DFT results

PdRu5Ge3 (Amm2), on the lattice of PdPt5Ge3 / SCAN+rVV10 / density of states N(E) averaged over approximately E_F ± 0.2 eV 0.935 states/eV per atom / spin polarization ratio near the Fermi energy -11.75 % / maximum spin magnetic moment on a single atom 1.046 μB
Bi1 Ti7 (I4/mmm) / rMS-RPBEl / density of states N(E) averaged over approximately E_F ± 0.2 eV 1.235 states/eV per atom
Pt2NiSi3 (R3m), -1% biaxial strain in the (11-20) plane / r²SCAN / density of states N(E) averaged over approximately E_F ± 0.2 eV 0.376 states/eV per atom / E_strain 1.589 meV per atom / mean in-plane stress σ_∥ (positive = tensile) -1.712 GPa
Cu5 V1 (Cmmm), same cell size and shape as VIr5 / OFR2 / density of states N(E) averaged over approximately E_F ± 0.2 eV 0.668 states/eV per atom / spin polarization ratio near the Fermi energy 26.29 % / maximum spin magnetic moment on a single atom 2.091 μB
S1 Sb4 Sc5 (I4/mmm) / LDA / density of states N(E) averaged over approximately E_F ± 0.2 eV 0.295 states/eV per atom
Al4 Co2 Ta1 Ti1 (Pmm2), (010) plane strained biaxially by -0.75% / r²SCAN / density of states N(E) averaged over approximately E_F ± 0.2 eV 0.328 states/eV per atom / E_strain 1.703 meV per atom / mean in-plane stress σ_∥ (positive = tensile) -2.505 GPa
NbCu7 (Fm-3m), on the lattice of CrCu7 / r²SCAN / density of states N(E) averaged over approximately E_F ± 0.2 eV 0.926 states/eV per atom
Mn4 Ni2 Pd1 Rh1 (Cmmm), 10 GPa / PBEsol / density of states N(E) averaged over approximately E_F ± 0.2 eV 1.353 states/eV per atom / spin polarization ratio near the Fermi energy 27.59 % / maximum spin magnetic moment on a single atom 1.353 μB